First-principles data

[PBE0-D3(BJ)/SMD//B3LYP-D4 with no outer waters] aqueous conversion of [Co(HO2)(OH)(H2O)4] (octahedral, quartet, ligand bound by 1 O, protonated at O) to [Co(H2O2)(OH)2(H2O)2] (trigonal bipyramidal, quartet, ligand bound by 1 OH, protonated at O and coordinated O), balanced by liquid water; ligand, in any protonation state: peroxide (remark: not checked against measurements): standard Gibbs energy change at 25 °C = -2.1 kJ/mol
[PBEsol ΔSCF on r²SCAN geometries] corundum (alumina), Y_Al defect, charge 0, atom: O with 3 Al at 1.81 to 1.95 Å and 1 Y at 2.06 Å, 2.1 Å from the defect (remark: such values missed their lab check): core-level O 1s binding-energy shift (relative to the perfect crystal) = -0.28 eV
[HSE06 ΔSCF on r²SCAN+rVV10 geometries] Si(100)-(2×1):H with H–Si–Si–H dimers, P atom (in Cl2P; bonded to 2 Cl, and to Si of the surface) of reacted PCl3 (split into Cl2P (on Si) and Cl (on Si)), at a coverage of 0.85/nm² (remark: its lab check passed, but had no case like this; other products may be lower; less sure, as electrons probably drifted into a level that the hole pulls down): core-level P 2p3/2 binding energy (from the vacuum level of the adsorbate-free surface, calibrated to one measured line) = 136.31 eV
[DFT-r2SCAN] amorphous InGaZnO4, Zn atom (bonded to 5 O; to 4 O without the defect; 3.71 Å from the defect) at an O vacancy holding one H (charge -1; as H on metal; the missing O was bonded to 1 In and 2 Ga; nearest metals Ga at 1.5 Å, Zn at 1.6 Å, Zn at 2.3 Å, Ga at 2.5 Å and Ga at 3.0 Å) (remark: not checked against measurements; a learned potential made the glass; metals trap two of the electrons, and in HSE06 such forms are almost never as stable as charge +1; without the cell's charged background, about 0.2 eV higher per unit of positive charge; with the core hole its sign may differ): initial-state Zn 1s binding-energy shift (relative to its element's mean in the defect-free film) = -0.05 eV, initial-state Zn 1s binding-energy shift (relative to the same atom without the defect) = -0.09 eV
[ωB97M-V//PBE0-D3(BJ)] gas-phase reaction Ni(CO)3(SMe2) → Ni(CO)2(SMe2) + CO (remark: this method missed its lab check; unsure, as CCSD(T) disagrees): bond dissociation enthalpy at 298 K = 93.1 kJ/mol, Gibbs energy of reaction at 298 K and 1 bar = 48 kJ/mol, Gibbs energy of reaction at 500 K and 1 bar = 16 kJ/mol, Gibbs energy of reaction at 700 K and 1 bar = -15 kJ/mol
[DD-RSH-CAM] beta-Si3N4 (space group P63/m), Li on Si's site: distance from the Li atom to its nearest neighbour, N (charge -2) = 1.87 Å, displacement of the Li atom from the lattice site (charge -2) = 0.09 Å, distance from the Li atom to its nearest neighbour, N (charge -3) = 1.90 Å, displacement of the Li atom from the lattice site (charge -3) = 0.05 Å
[harmonic transition-state theory on rev-vdW-DF2] CH3CH2CH3* → CH3CH2CH2* + H* on the Si-terminated C54-TiSi2(111) surface (remark: this method missed its lab check on barriers): log10 of the forward rate constant in s⁻¹ (200 °C) = -2.2, log10 of the forward rate constant in s⁻¹ (300 °C) = 0.2, log10 of the forward rate constant in s⁻¹ (400 °C) = 1.9, log10 of the backward rate constant in s⁻¹ (300 °C, per site at unit coverages) = 1.9, log10 of the reaction probability per collision from the gas (300 °C) = -12.4
[LC-ωPBE-D3(BJ)/SMD//B3LYP-D4] the aqueous cleavage of the Ge-Ge bond of Ge(OH)3-GeH3 (a cluster model of germanium) by water, 3 further explicit waters, in pure water, associative path (remark: this method missed its lab check; ωB97M-V's barriers for Ge and SiGe are far above those from measured etch rates): Gibbs energy barrier at 25 °C (largest rise from the reactants or any minimum reached first) = 169.7 kJ/mol, log10 of the Eyring rate per bond in s⁻¹ (25 °C, in pure water) = -16.9
[ωB97M-V//ωB97X-D3(BJ)] fragmentation of gaseous ZrCl4(OH2)⁺ to ZrCl3(OH2)⁺ and a neutral Cl atom (remark: not checked against measurements): dissociation energy at 0 K = 1.01 eV
[DFT-r2SCAN] an O vacancy in amorphous In-Zn oxide (In:Zn = 5:1), 174-atom sample no. 7 (remark: a learned potential made the glass; not checked against measurements): mean energy over all O sites, relative to the most stable form found (charge +2, each only locally relaxed) = 1.38 eV, standard deviation of the energy over all O sites (charge +2, each only locally relaxed) = 0.61 eV
[DFT (LDA)] monoclinic (P21/c) Hf0.5Zr0.5O2 with Y on 6.25% of the cation sites and compensating vacancies on 1.56% of the O sites, clamped to the polar phase's (001) plane at +3% biaxial strain, in its own lowest orientation, one quasi-random Hf15Zr15Y2O63 cell (remark: not checked against measurements): mean static permittivity (at fixed strain) = 18.4, static permittivity normal to the film (at fixed strain, with its long axis in the film's plane and its twofold axis in the film's plane) = 20.1, mean optical permittivity = 5.02, lowest principal static permittivity (at fixed strain) = 16.0, middle principal static permittivity (at fixed strain) = 19.0, highest principal static permittivity (at fixed strain) = 20.1
[one-shot HSE06 on r²SCAN+rVV10 orbitals and geometries] substrate-free ZrO2 film 8 cation layers thick, cut parallel to the (001) plane of the monoclinic P21/c crystal, uncovered surfaces (remark: not checked against measurements): surface energy (mean of both faces) = 1.48 J/m2, energy relative to the bulk monoclinic (P21/c) phase = 309.9 meV per cation
[LDA on r²SCAN+rVV10 geometries] vacuum-separated HfO2 (111) slab containing 3 cation planes and constructed from the non-centrosymmetric orthorhombic structure (space group Pca2_1), polar c axis, OH⁻ groups added to the positive face and H⁺ ions to the negative face, 1 of each per 45 Å² surface cell (remark: not checked against measurements): surface energy (mean of both faces, relative to the crystal and free H2O at 0 K) = 1.18 J/m2, energy relative to the bulk monoclinic (P21/c) phase and free H2O at 0 K = 597.5 meV per cation, energy of the crystal that it was cut from relative to the bulk monoclinic (P21/c) phase = 48.6 meV per cation, energy change from the bare film (per pair of charges put on the faces, taking up H2O, negative if favorable) = -2.318 eV
[r²SCAN-D4//ωB97X-D3(BJ)] the gas-phase dissociative electron attachment e⁻ + As(SiH3)2 → As(SiH3) + SiH3⁻ (remark: not checked against measurements): thermochemical threshold energy at 0 K = 1.32 eV
[DD-RSH-CAM] ordered Ga0.125Al0.875N (space group Cm), Zr_Al defect, ordered alloy, Wyckoff position 4b, coordinated by 4 N at an average distance of 1.89 Å (remark: a lower state may be missing; this method missed its lab check on levels): emission width at 300 K (hole capture at charge 0) = 0.62 eV
[harmonic transition-state theory on r²SCAN+rVV10//rev-vdW-DF2] surface reaction CH2C_ads → CHC_ads + H_ads on Ir(111) with 3.9 × 10¹⁴ cm⁻² of preadsorbed I, lateral cell area: 1.03 nm² (remark: the same calculation in rev-vdW-DF2 missed its lab check on clean surfaces' barriers): log10 of the forward rate constant in s⁻¹ (200 °C) = -1.8, log10 of the forward rate constant in s⁻¹ (300 °C) = 0.9, log10 of the forward rate constant in s⁻¹ (400 °C) = 2.8, log10 of the backward rate constant in s⁻¹ (300 °C, per site at unit coverages) = 6.5
[DFT-r2SCAN] N dopant at the O site of amorphous Ga-Zn-O with cation ratio Ga:Zn = 1:5, net defect charge -1, nitrogen as nitride, bound to gallium at 1.86 Å and to three zinc atoms at 1.91, 1.93 and 1.94 Å (remark: a learned potential made the glass): highest harmonic wavenumber of the defect's atoms, with the host held = 687 cm-1, Bader charge of that N = -1.55 e
[r²SCAN+rVV10] single adatom of W on Mo(110) with one quarter of its top-layer sites taken by In (remark: this method missed its lab check on metal adatoms; the added element's arrangement is assumed): adsorption energy from the free atom (negative if bound) = -6.175 eV
[ωB97M-V//r²SCAN+rVV10] H/Si0.5Ge0.5(100)-(2×1) (two H per dimer, one on each atom), reaction AsH3 → AsH2* + H* (opening one of the surface's Si-Ge bonds), slab cell with a surface area of 1.22 nm² (remark: not checked against measurements; one random arrangement of the alloy): reaction energy (from the separated reactants to the adsorbed products) = -0.50 eV
[DFT-PBEsol] a 6-atom Pd cluster on bare TiN(111), ending in Ti, lowest form found, unreacted with the surface (remark: the same calculation in r2SCAN+rVV10 missed its lab check; a larger cell may hold a lower, longer shape; the slab's magnetism may be an artefact): energy per atom relative to the bulk metal = -0.85 eV, binding energy per atom against free atoms (positive if bound) = 5.30 eV, energy to split into adsorbed clusters of 4 and 2 atoms = 0.70 eV, energy to split into adsorbed clusters of 3 and 3 atoms = 0.70 eV
[ωB97X-D3(BJ)] gaseous Hf(NMe2), name: (dimethylamido)hafnium: Hirshfeld charge on the Hf atom = 0.15 e, Hirshfeld charge on the dimethylamido ligand = -0.15 e, Hirshfeld spin population on the Hf atom = 0.98, Hirshfeld spin population on the dimethylamido ligand = 0.02
[r²SCAN+rVV10] amorphous AlN, one Kr atom, at one cell's bottleneck, in a ring of 5 Al and 5 N atoms, centred 1.48 Å from the nearest atom of the undisturbed glass, closest contact Kr to Al 2.50 Å (remark: not checked against measurements; a learned potential made the glass; bonds of the glass change; a lower path may be missing): barrier to permeation (highest point of the easiest path through the glass, relative to the free gas) = 8.58 eV, barrier to diffusion (highest point of the easiest path through the glass, relative to the lowest site) = 6.09 eV, zero-point correction to the barrier to permeation = 0.03 eV
[r²SCAN with HSE06 band edges] alpha-quartz silica (space group P3221), B_Si defect (remark: a further charge may be stable; this method missed its lab check): highest stable charge = 0.00 e, lowest stable charge = -1 e
[RPBE] Zn at the (10-11)[1-210] symmetric tilt grain boundary in hcp Ru, 1.52 solute atoms per nm² (remark: the same calculation in r2SCAN missed its lab check): segregation energy from its most stable site in bulk Ru (negative if bound) (most stable site) = -0.47 eV